Calculated properties

## MeOH adsorbed on α-cristobalite SiO2(101) with 4.9 single silanols per nm², associative (non-dissociative) adsorption at 0.61 nm⁻²
CCSD(T)-corrected RPA+rSE//r2SCAN+rVV10 results
remark: this method missed its lab check
adsorption energy, negative when adsorption is favourable: -0.77 eV